r²SCAN0 run on Ca4ClIN2 (P-6m2, hexagonal), -1% uniaxial strain along [11-20] finished: computed bandgap energy = 4.41 eV
r²SCAN+SOC run on BaNNi2Si2 (I4/mmm, tetragonal) finished: mean density of states in a window of roughly ±0.2 eV centred on E_F = 0.422 states/eV per atom